First-principles data

zinc-blende ZnSe (F4̄3m), Bᵢ, each chemical potential set to the energy per atom of the pure element / HSE06 hybrid DFT (remark: a lower state may be missing; not checked against measurements) / defect formation enthalpy with the Fermi energy at midgap 4.06 eV / q minimizing the formation energy E_f(q) at EF = Eg/2 above the VBM 1 e / formation energy E_f of the defect with charge +3 for a Fermi level at the top of the valence band 1.17 eV / formation energy E_f of the defect with charge +1 for a Fermi level at the top of the valence band 2.85 eV / formation energy E_f of the defect with charge 0 for a Fermi level at the top of the valence band 4.83 eV / formation energy E_f of the defect with charge -1 for a Fermi level at the top of the valence band 7.04 eV
4H-silicon carbide (P6₃mc), Niᵢ, 4H polytype, charge +1, spin 1/2, about Cs symmetry, nucleus: Si with 4 C at 1.85 to 1.89 Å, 3.79 Å from the atom with the most spin, mean of 2 alike / HSE06 hybrid DFT (remark: the isotropic part lacks core polarization) / ²⁹Si principal hyperfine coupling constant (smallest in magnitude) -8.73 MHz / median-magnitude eigenvalue of A(²⁹Si) -9.09 MHz / silicon-29 hyperfine interaction along the principal axis of strongest coupling -17.2 MHz
SiO₂ (amorphous, surface OH: 4.1 nm⁻²), band of the Si-O stretch of OH bonded to Si (mixed with the motion of the slab's own bonds; one mode per cell) at the reacting site before the step O-H* + SiMe3(OEt) → O-SiMe3* + EtOH, 1.5 nm² per periodic cell / rev-vdW-DF2 (remark: one small patch, and a learned potential made the glass) / average length of the bonds undergoing the stretching vibration 1.649 Å
scission of surface-bound Al(C₂H₅)₃ into surface-bound Al(C₂H₅)₂ and C₂H₅ on the Al/Co termination of CoAl(110) / optB88-vdW//rev-vdW-DF2 (remark: this method puts whole depositions too far uphill) / reaction energy relative to isolated adsorbed species, without coadsorbate interactions -0.42 eV
melt-quenched amorphous InGaZnO₄ (quench rate 270 K/ps), O vacancy holding one H (charge 0; as H on metal; the missing O was bonded to 2 In and 1 Ga; nearest metals In at 2.0 Å, Zn at 2.2 Å, Zn at 2.6 Å, Zn at 2.7 Å and Ga at 2.9 Å) / LAK on r2SCAN geometries (remark: not checked against measurements; a learned potential made the glass; it may ionize in a larger cell) / root-mean-square width of the entire electron spin resonance spectrum arising from indium, gallium and hydrogen hyperfine interactions 634.1 mT / standard deviation σ of the entire In, Ga and H hyperfine pattern in ESR after removing the nucleus with the largest contribution 12.4 mT / spin delocalization (participation ratio, fraction of the ~170-atom cell) 0.030
2-atom Pd nanocluster on the hydroxylated α-Al₂O₃(0001) surface carrying 15.3 bridging OH per nm², lowest-energy geometry found, no chemical reaction with the support / HSE06+D3(BJ)//r2SCAN+rVV10 (remark: the same calculation in r2SCAN+rVV10 missed its lab check; the program warned about an electronic state) / energy gain per atom on clustering of isolated adatoms (positive if clustering is favorable) 0.02 eV / reaction energy for cluster(N) → cluster(N−1) + isolated adatom, all adsorbed 0.03 eV
reaction Cu(hfac)2* → Cu(CF3C(O)CC(CF3)O)(hfac)* + H* on Cu(111), hfac: hexafluoroacetylacetonate / harmonic transition-state theory on RPBE//rev-vdW-DF2 (remark: the barrier may be too low, as DFT didn't follow the whole path) / log10 kb (s⁻¹ per site, unit coverages) at 300 °C 7.6 / reactive sticking coefficient at 300 °C (log10) -21.7
gaseous AlMe2(OMe), name: methoxodimethylaluminium / ωB97M-V//ωB97X-D3(BJ) (remark: not checked against measurements; the ion is at best metastable) / EA_ad -0.21 eV / anion vertical electron detachment energy (VEDE) 0.57 eV
polar orthorhombic (Pca21) Hf0.5Zr0.5O2 with Sn on 18.8% of the cation sites, stress-free, one quasi-random Hf13Zr13Sn6O64 cell / r2SCAN+rVV10 / effective coordination number of Sn 6.2 / d_mean(Sn), bond length 2.101 Å / effective coordination number of Hf 6.7 / d_mean(Hf), bond length 2.129 Å / effective coordination number of Zr 6.7 / d_mean(Zr), bond length 2.143 Å
the gas-phase ion-pair formation e⁻ + HfMe2 → HfMe⁺ + CH3⁻ + e⁻ / PBE0-D3(BJ)//ωB97X-D3(BJ) (remark: not checked against measurements; the spin-orbit correction may lower a closed shell slightly too much) / thermodynamic threshold (T = 0 K) 9.48 eV
gaseous ScMe2⁻, singlet, anion of: dimethylscandium / ωB97M-V//ωB97X-D3(BJ) / relative electronic energy of the triplet (singlet = 0) 0.44 eV
Ca-doped SrTiO₃ perovskite (4 Ca replacing Sr per 8 f.u.), one quasi-random cell, (001) film at +2% biaxial strain, space group Pm / r2SCAN+rVV10 (remark: not checked against measurements; for one orientation of the dopants) / effective coordination number of Ca 7.9 / Δr_max(Ca) from the ideal site 0.55 Å / average bond length at the Ti sites 1.930 Å / shortest Ti bond length 1.809 Å / effective coordination number of Ti 5.2 / Δr_max(Ti) from the ideal site 0.25 Å